First-principles data

| formula | symmetry | system | theory | remark | formation energy [eV] |
|---|---|---|---|---|---|
| Ti2Ta4Nb | P-1, no. 2 | neutral Ta-on-Ti antisite defect (Ta(Ti)), 35-atom cell, from the pure elements | BEEF-vdW | doubtful: it includes the strain energy of another functional's geometry | 0.00 |